When BaPbO2 (C2/c) is calculated with r2SCANh, the atomic volume is 19.9 A^3/atom.